Simulation summary

formula & symmetry & system & method & remark & net magnetization [μB per atom] \\
\hline
double perovskite IrLa$_{2}$O$_{6}$Zn & - & - & hybrid DFT (HSE06) & - & 0.10 \\
nickel tantalate & P4$_{2}$/mnm, tetragonal & - & hybrid DFT (HSE06) & - & 0.22 \\
RhCo$_{2}$ intermetallic & P4/nmm, tetragonal & (100) surface, 6.5 Å thick film & DFT-PBEsol & - & 1.23 \\
Co$_{2}$Cu$_{5}$ intermetallic & C2/m, monoclinic & - & r2SCAN+rVV10 & - & 0.50 \\
GdTe2 & P4/nmm & - & HISS & - & 2.33 \\
FePt$_{4}$Pd intermetallic & P4/mmm, tetragonal & (110) surface, 7.7 Å thick film & HISS & - & 0.83 \\
GdFe2B2 & I4/mmm & (101) surface, 6.7 Å film & DFT (r2SCAN) & - & 2.03 \\
cobalt nickel germanide CoNiGe & P$\bar{6}$2m, hexagonal & (10$\bar{1}$0) surface, 5.7 Å thick film & hybrid DFT (HSE06) & - & 0.73 \\
Hf4ZrCo5 & P4/mmm & (110) surface, 4.4 Å film & hybrid DFT (HSE06) & doubtful & 0.13 \\
SrV3O8 & C2/m & (110) surface, 9.3 Å film & DFT (LDA) & - & 0.08 \\
Pd2 Pr1 Si2 & I4/mmm & - & PBEsol+SOC & not the ground state & 0.40 \\
γ-manganese dioxide & C2/m, monoclinic & - & DFT-PBEsol & not the ground state & 1.00 \\